DFT results

ωB97M-V//r2SCAN+rVV10 run on α-AlF3(01-12), six-coordinated site, reaction Al(OH)3* → Al vacancy + Al(OH)3(g) at a top Al atom (originally bonded to 6 F), 1.92 nm² cell (remark: not checked against measurements; a state may be metastable) finished: energy to desorb the etch product = 6.61 eV
optB88-vdW//rev-vdW-DF2 run on reaction Ir(cod)(Cp)* → Ir(Cp)* + cod* on Ir(111) precovered with 5.6 CO per nm², 1.61 nm² cell, cod: 1,5-cyclooctadiene (remark: the same calculation in rev-vdW-DF2 missed its lab check on clean surfaces' barriers; the barrier may be too high, as the path starts above the reactants' lowest state; DFT didn't follow the whole path; the clean surface's value is doubtful) finished: coverage-induced shift of the transition-state energy from its clean-surface value, both relative to the gas phase = 0.26 eV
rev-vdW-DF2 run on gaseous Ag2(thd)2(PEt3)2 in the saturated vapor over solid Ag2(thd)2(PEt3)2, molecular crystal, space group P-1, 2 formula units per primitive cell (remark: this method missed its lab check on differences between like compounds; melting and decomposition are ignored; this method overstates metal-organics' vapor pressures, on average over tenfold; a very soft mode may overstate the entropy and pressure; this functional's sublimation energies depend on the pseudopotentials) finished: molar fraction at a saturation vapour pressure of 1 Torr = 7.4e-05
PBEsol on rescaled r2SCAN geometries run on cubic copper (Cu) (Fm-3m), brittle cleavage along a (111) sheet of Ru solutes occupying Cu lattice sites, 9.04 Ru per nm² or 1 per 2 primitive cells of the plane, neutral cell, cut between atomic planes 2.06 Å apart (remark: not checked against measurements) finished: relaxed work of separation W_sep (both surfaces combined) = 3.67 J/m²
HSE06 on r2SCAN geometries run on amorphous indium gallium zinc oxide with an atomic ratio of In:Ga:Zn = 1:3:2, Zn atom (bonded to 4 O; 2.23 Å from the defect) at an O vacancy (charge +2; the missing O was bonded to 2 In, 1 Ga and 1 Zn; nearest metals Zn at 2.2 Å, In at 2.3 Å, In at 2.3 Å, Ga at 2.9 Å and Ga at 3.2 Å) (remark: such values missed their lab check; a learned potential made the glass) finished: ⁶⁷Zn NMR quadrupolar coupling parameter C_Q = -22.9 MHz
rev-vdW-DF2 with spin-orbit coupling run on anti-aligned MgBr2-on-GaSe bilayer in the AbbA BaC registry, sites lettered from the bottom, anions in capitals, strained to a common lattice (remark: not checked against measurements) finished: calculated band gap E_g = 1.74 eV
PBEsol on HSE06 geometries run on monoclinic hafnium oxide, Al–Sc defect pair (Al_Hf–Sc_Hf), charge -1, spin 1/2, about C1 symmetry, nucleus: Hf with 7 O at 2.03 to 2.29 Å, 2.12 Å from the atom with the most spin (remark: this charge is never the stable one; the isotropic part lacks core polarization) finished: isotropic component of the ¹⁷⁷Hf hyperfine tensor = -16.2 MHz, ¹⁷⁷Hf anisotropic hyperfine parameter b (A∥ = a + 2b) = 0.84 MHz
r2SCAN+rVV10 on rev-vdW-DF2 geometries run on clean Pt(111) single-crystal surface, ordered monolayer of the amine C12H27N (R-NH2 → RNH2*, R = dodecyl), 5 molecules per nm², 1 per cell (remark: not checked against measurements) finished: reaction energy per molecule relative to the uncoated surface and gas-phase molecules (negative = favorable) = -2.00 eV, work function of the bare surface = 5.84 eV